Calculated properties

HSE06-D3(BJ)//r2SCAN+rVV10 with a CCSD(T) cluster correction run on β-Si3N4(0001) functionalized with 6.0 NH2 and 6.0 NH per square nanometer, reaction N-H* + N-Ga(NH2)2* → (N)2Ga(NH2)* + NH3 (condensation; following N-H* + GaMe3 → N-GaMe2* + CH4 and then N-GaMe2* + NH3 → N-GaMe(NH2)* + CH4 and then N-GaMe(NH2)* + NH3 → N-Ga(NH2)2* + CH4; the grafted Ga is bonded to one N and one NH2 of the surface), cell area 1.50 nm² (remark: not checked against measurements; a higher saddle may lie on the way; the saddle covers only part of the step) finished: activation energy Ea = 0.81 eV, backward activation energy from the adsorbed product complex = 0.66 eV
r2SCAN ΔSCF on r2SCAN+rVV10 geometries run on amorphous SiO2 surface at a coverage of 4.1 OH per nm², C atom (in a molecule with no bond to the surface; bonded to 3 C and Ru; one of 3 alike) of intact adsorbed (2,4-dimethylpentadienyl)(ethylcyclopentadienyl)ruthenium, adsorbed at an areal density of 0.69/nm² (remark: not checked against measurements; one small patch, and a learned potential made the glass; the surface is metastable, as it has a lower form) finished: core-level C 1s binding-energy shift (relative to C bonded to 3 C and Ru in gaseous Ru(EtCp)(dmpd), a mean over 3 such atoms) = 0.21 eV, initial-state part of the C 1s shift (relative to C bonded to 3 C and Ru in gaseous Ru(EtCp)(dmpd), a mean over 3 such atoms) = 0.78 eV, final-state (screening) part of the C 1s shift (relative to C bonded to 3 C and Ru in gaseous Ru(EtCp)(dmpd), a mean over 3 such atoms) = -0.57 eV
r²SCAN run on amorphous Ga-Zn-O with Ga:Zn = 5:1, O atom (bonded to 2 Ga and 2 Zn; 2.87 Å from the defect) at interstitial H (charge +1; as a hydroxyl; nearest metals Ga at 2.4 Å, Ga at 2.5 Å, Ga at 2.9 Å, Ga at 3.0 Å and Ga at 3.0 Å) (remark: such values missed their lab check; a learned potential made the glass; the sign means little, as η is near 1) finished: ¹⁷O quadrupolar coupling constant C_Q = 2.16 MHz, EFG asymmetry parameter η = 0.93
r²SCAN run on diamond cubic Si in Fd-3m, Al on Si's site next to interstitial C, net spin 0 μB at charge +1 and 1 μB at charge 0, in a metastable form at charge +1 (remark: the same atoms are lower as another defect; one charge would lose its carrier to a band; from an extrapolated curve; such barriers missed their lab check, and real ones can be far lower) finished: classical electron capture barrier at charge +1 from the configuration coordinate diagram = 2.06 eV
HSE06 run on rutile titanium dioxide, Co atom occupying a Ti lattice site (CoTi), charge +1, spin 1, about C1 symmetry, nucleus: Co with 6 O at 1.81 to 1.92 Å, part of the defect, 1.81 Å from the atom with the most spin (remark: not checked against measurements; this charge is never the stable one) finished: quadrupolar coupling constant CQ of ⁵⁹Co = -45.6 MHz, EFG asymmetry parameter η = 0.77
r²SCAN run on diffusion of the pair of substitutional Zn and a vacancy on Ru sites along the Σ3 (111)[1-10] symmetric tilt grain boundary in CsCl-type RuAl (remark: not checked against measurements) finished: migration energy along [1-10] = 2.62 eV, migration energy along [11-2] = 2.62 eV, lowest-direction migration energy relative to bulk = 0.30 eV, migration barrier in the easiest direction minus the bulk's, plus the segregation energy = -0.76 eV
optB88-vdW on rev-vdW-DF2 geometries run on unfunctionalized RuO2(110), ordered monolayer of the carboxylic acid C5H10O2 (R-COOH → RCOO* + H*, R = butyl, H* on a surface anion), 3.4 molecules/nm², 2 per cell (remark: not checked against measurements; r2SCAN+rVV10's magnetism here may be an artefact; without spin, though the layer may be magnetic) finished: monolayer formation energy per molecule from the uncoated substrate and the vapor (negative values favorable) = -2.88 eV
LAK ΔSCF on r2SCAN geometries run on amorphous multicomponent oxide with In, Ga and Zn cations in a mole ratio of 4:2:3, In atom (with a share of the trapped electrons; neighbours O at 2.18, 2.19, 2.20 and 2.30 Å; nearest metal In at 3.03 Å; 1.41 Å from the defect) at an O vacancy with one H 3.4 Å away (charge -1; as H on metal; the missing O was bonded to 1 In, 1 Ga and 2 Zn; the metals nearest to the vacant site are In at 1.4 Å, In at 2.1 Å, In at 2.1 Å, Zn at 3.0 Å and Ga at 3.4 Å) (remark: not checked against measurements; a learned potential made the glass; metals trap two of the electrons, and in HSE06 such forms are almost never as stable as charge +1; without the cell's charged background, about 0.2 eV higher per unit of positive charge) finished: In 3d chemical shift in binding energy, referenced to the average of all In sites in the defect-free film = -0.41 eV
r2SCAN on HSE06 geometries run on zincite (zinc oxide), complex formed by an O vacancy and an Ag atom occupying a Zn lattice site (VO–AgZn), charge +2, spin 1/2, about Cs symmetry, nucleus: Zn with 4 O at 1.96 to 1.98 Å, 3.52 Å from the atom with the most spin finished: ⁶⁷Zn quadrupolar coupling constant CQ = 3.12 MHz, atomic spin population (Voronoi partitioning) = 0.009 electrons
r2SCAN on HSE06 geometries run on monoclinic zirconia in P21/c, Mo atom occupying a Zr lattice site (MoZr), charge -1, spin 3/2, about C1 symmetry, nucleus: O with 2 Zr at 2.04 to 2.08 Å and 1 Mo at 2.06 Å, 2.06 Å from the atom with the most spin finished: atomic spin population (Voronoi partitioning) = 0.071 electrons
r2SCAN+rVV10 run on polar orthorhombic Hf0.5Zr0.5O2(111) thin film (space group Pca2_1) with iridium (111) top and bottom electrodes shorted together, 6 cation planes thick, ordered alloy, fcc Ir strained to fit the film, abrupt single-domain model, polarization counted from cubic fluorite, with 1/2 H added for each outermost cation at its top interface (remark: not checked against measurements; such voltages were far off in lab checks, mostly with the wrong sign) finished: built-in bias from the top-minus-bottom electron barrier difference at zero electric displacement = -0.08 V
LDA run on layered hexagonal (held flat) AlN with Zn on 8.33% of the cation sites and Sn on 8.33% of the cation sites, stress-free, one quasi-random Al40Zn4Sn4N48 cell (remark: not checked against measurements) finished: cell parameter a = 3.309 angstrom, c-axis lattice constant = 4.254 angstrom